Calculated properties

crystal; symmetry; system; theory; result
trigonal Cu2Al3; #164; shear strain of +2.4% between the [11-20] and [0001] directions; PET-OMat-S (machine-learned potential); "strain energy per atom 0.933 meV per atom; stress in shear 0.851 GPa"
Mg4SSe3; Pm-3m; -1.6% uniaxial strain along [110]; DFT (r2SCAN); "strain energy per atom 2.008 meV per atom; uniaxial stress (+ tensile, − compressive) -2.031 GPa"
trigonal ordered Mg0.5Hg0.5S; #156; ε = +2.25% along [1-100], all other strain components zero; PET-OMAD-S (machine-learned potential); "strain energy per atom 3.003 meV per atom; uniaxial stress (+ tensile, − compressive) 1.766 GPa"
2H-WSe2; -; +1.5% strain applied along the [11-20] axis; GFN1-xTB (tight binding); "strain energy per atom 2.253 meV per atom; uniaxial stress (+ tensile, − compressive) 2.486 GPa"